Task: estimate the DFT (PBEsol) result for Fe3Pt2Pd3 in P-4m2, No. 115.
Answer: unit-cell parameter a 3.791 Å and c 7.629 Å

Task: estimate the r2SCAN-L result for TlIrCrO6 in P312, No. 149 (remark: doubtful).
Answer: near-Fermi-level density of states (DOS, window half-width ≈ 0.4 eV) 0.482 states/eV per atom and maximum local spin moment 1.913 μ_B

Q: What does TM give for Cd_Pd in La2Ir3PdAl4 in P-4m2, No. 115 (on 1 of 4 sublattice sites) (remark: doubtful: it includes the strain energy of another functional's geometry)?
A: The energy of substitution is 1.9 eV.

Q: What does SevenNet-0 (machine-learned potential) give for a Ca2WO5(0 0 1) slab in C2, No. 5 (thickness t = 21.5 Å)?
A: The surface formation energy is 0.6 J m-2.